Calculated properties

Compound	Symmetry	System	Method	Remark	Result
splitting of SiH₃N(CH₃)₂* into N(CH₃)₂* and SiH₃* on the scandium/silicon-terminated (010) face of ScSi (c the shortest axis, b the longest)	-	-	RPBE//rev-vdW-DF2	not checked against measurements	reaction energy (each species adsorbed separately) -0.51 eV
the aqueous oxidation of the Si-Si bond of Si(OH)3-Si(GeH3)3 (a cluster model of SiGe) by peracetic acid	-	3 further explicit waters, etchant at 1 mol/L, multistep oxidation	LC-ωPBE-D3(BJ)/SMD//B3LYP-D4	this method missed its lab check	Gibbs energy barrier at 25 °C (largest rise from the reactants or any minimum reached first) 86.1 kJ/mol; log10 of the Eyring rate per bond in s⁻¹ (25 °C, 1 mol/L of etchant) -2.3
hafnon (hafnium silicate)	-	Nb at the Si position	r2SCAN with HSE06 band edges	less sure for a partly filled d or f shell; the host's gap may be too narrow; this method missed its lab check	transition level above valence band (+1/0) 4.84 eV; transition level below conduction band (+1/0) 2.40 eV; transition level above valence band (0/-1) 5.75 eV; transition level below conduction band (0/-1) 1.49 eV
HfZrO4	Pc	Sc on Hf's site next to Sc on Hf's site, an ordered alloy, in its lowest form at each charge	DD-r2SCAN	not checked against measurements	lowest principal value of the elastic dipole (positive if it expands the crystal) (charge 0) -2.0 eV; middle principal value of the elastic dipole (positive if it expands the crystal) (charge 0) 7.0 eV; highest principal value of the elastic dipole (positive if it expands the crystal) (charge 0) 10.7 eV